{"formula": "RbCrO3Cl (rubidium chlorochromate)", "sg": "P21/c", "xc": "DD-PBE0", "calculated widest gap in the density of states around E_F [eV]": 5.947, "calculated electronic gap between occupied and empty levels [eV]": 5.947}
{"formula": "ZrTaIr2", "sg": "P4/mmm", "xc": "DFT (PBEsol)", "E_f [eV/atom]": -0.66}
{"formula": "Sb4ScBi3Se6Te6", "sg": "Pm", "xc": "rev-vdW-DF2", "calculated bandgap energy [eV]": 0.33}
{"formula": "Ru3Rh2CoAl6", "sg": "Immm", "case": "neutral Rh vacancy, 24-atom cell, from the pure elements", "xc": "DFT (PBEsol)", "defect formation enthalpy ΔH_f [eV]": 2.92}
{"formula": "In2NAs", "sg": "Pmc21", "case": "(110) surface, 10.1 Å film", "xc": "DFT (PBEsol)", "valence band maximum below the vacuum level [eV]": 5.05}
{"formula": "MoBiF6", "sg": "R-3", "xc": "DFT (r2SCAN)", "remark": "doubtful", "lattice parameter along the a axis [Å]": 5.387}
{"formula": "Sc3RuAl3Sn2", "sg": "P-62m", "case": "(10-10) surface, 6.0 Å thick", "xc": "vdW-DF-cx", "WF [eV]": 3.59}
{"formula": "B2 TiRu", "case": "As on the Ru site, 1 of 16 replaced", "xc": "HSE12s", "electronic DOS in a window of about ±0.4 eV centered on the Fermi energy [states/eV per atom]": 0.297}
{"formula": "Sr3SSe2", "sg": "P-3m1", "case": "(11-20) surface, 8.7 Å thick", "xc": "PET-OMat-S+D3(BJ) (machine-learned potential)", "γ_surf [J/m²]": 0.91}
{"formula": "ordered Sn0.375Ge0.375Si0.25", "sg": "Pmm2", "case": "Ga on the Sn site (next to 4 Si), 1 of 12 replaced", "xc": "DFT (r2SCAN)", "substitution energy [eV]": -0.25}
{"formula": "Mn2Sn3Pb", "sg": "Fmm2", "xc": "DFT (r2SCAN)", "remark": "doubtful: it includes the strain energy of another functional's geometry", "ΔH_mix relative to MnSn2 (I4/mcm) and MnPb2 (I4/mcm) [meV atom⁻¹]": 33.24}
{"formula": "YSc3O6", "sg": "Pmn21", "xc": "DFT (r2SCAN)", "incompressibility [GPa]": 139}
{"formula": "La3CuO6", "case": "(110) film, about 10 Å thick (on the ordered crystal's own axes)", "xc": "HSEsol", "calculated direct gap E_g,dir [eV]": 2.114}
{"formula": "Sc2IrCo", "sg": "Fm-3m", "case": "neutral Co-site vacancy, cell size N_atoms = 32", "xc": "hybrid DFT (HSE06)", "electronic DOS in a window of about ±0.4 eV centered on the Fermi energy [states/eV per atom]": 0.405, "spin polarisation in the vicinity of the Fermi level [%]": -11.49, "total spin magnetic moment of the cell [Bohr magnetons]": 3.764, "largest on-site spin moment [Bohr magnetons]": 1.755}
{"formula": "Co2PtNi2Al3", "sg": "Cmmm", "case": "neutral Ni-site vacancy, cell size N_atoms = 32", "xc": "hybrid DFT (HSE06)", "electronic DOS in a window of about ±0.4 eV centered on the Fermi energy [states/eV per atom]": 0.411}
{"formula": "211 MAX phase Ta2AlC", "case": "Be on the Al site, x_Be = 12.5%", "xc": "HISS", "electronic DOS in a window of about ±0.4 eV centered on the Fermi energy [states/eV per atom]": 0.237}